DFT results

## Cr$_3$Ir (space group Pm-3n, cubic), (001) in-plane biaxial strain of +3%, no out-of-plane cell relaxation
mBEEF results
electronic DOS in a window of about ±0.2 eV centered on the Fermi energy: 1.484 states/eV per atom
strain energy per atom: 43.02 meV per atom
direction-averaged in-plane stress σ$_{ip}$ (positive for tension): 17.94 GPa

## Hf2VSe4Te2 (space group C2/m)
LDA results
electronic DOS in a window of about ±0.2 eV centered on the Fermi energy: 0.723 states/eV per atom

## CaAu5Si2 (space group Immm), -1% uniaxial strain along [010]
HSE12s+SOC results
electronic DOS in a window of about ±0.2 eV centered on the Fermi energy: 0.264 states/eV per atom

## Ga$_4$N$_2$PAs (space group Pmm2, orthorhombic)
r²SCAN+D3(BJ) results
electronic DOS in a window of about ±0.2 eV centered on the Fermi energy: 0.035 states/eV per atom